1. amorphous SiO2 with 4.1 OH per nm², tetrakis(dimethylamido)hafnium adsorbed on a full inhibitor layer of methanesulfonic acid (bound by MeSO3H + OH* → CH3SO3* + H2O; 3.4 per nm²), 1.45 nm² cell, gas at 10 Pa: transition-state theory on ωB97M-V//r2SCAN+rVV10 (remark: not checked against measurements; one patch of a glass that a learned potential made; the adsorbed precursor has a lower state, perhaps behind a barrier; the slab has a lower form; with estimated vibrations) common logarithm of the fraction of sites occupied by the intact molecule at equilibrium at 250 °C, disregarding reactions -9.4